| Compound | Case | Method | Remark | Result |
|---|---|---|---|---|
| glassy GeO2 | one H2O molecule, transition state at a single cell's bottleneck: centre to nearest atom of the empty glass 2.01 Å, shortest guest–glass separation H···O 1.93 Å | r²SCAN+rVV10 | a learned potential made the glass; one of the path's saddles is unconfirmed, so the barrier may be too low; a lower path may be missing | harmonic wavenumber ν̃ of the highest-frequency guest mode in a rigid glass matrix 3770 cm⁻¹; 2nd highest harmonic vibrational wavenumber of the guest in the rigid glass 3680 cm⁻¹; 3rd highest harmonic vibrational wavenumber of the guest in the rigid glass 1550 cm⁻¹; ω_harm of the guest (4th highest mode, fixed host) 660 cm⁻¹; ω_harm of the guest (5th highest mode, fixed host) 560 cm⁻¹; ω_harm of the guest (6th highest mode, fixed host) 330 cm⁻¹ |
| porous methylated silica glass (SiCOH) containing two CH3 groups per three Si (modeled by Si27C18O45H54) | one NO molecule, transition state at a single cell's bottleneck: centre to nearest atom of the empty glass 2.87 Å, shortest guest–glass separation O···H 2.82 Å | r²SCAN+rVV10 | the glass is a bond-switching model; the search can miss sites where the gas takes an electron or reacts; a lower path may be missing; the top is approximate, as no saddle converged | harmonic wavenumber ν̃ of the highest-frequency guest mode in a rigid glass matrix 1990 cm⁻¹; 2nd highest harmonic vibrational wavenumber of the guest in the rigid glass 50 cm⁻¹; 3rd highest harmonic vibrational wavenumber of the guest in the rigid glass 40 cm⁻¹; ω_harm of the guest (4th highest mode, fixed host) 30 cm⁻¹ |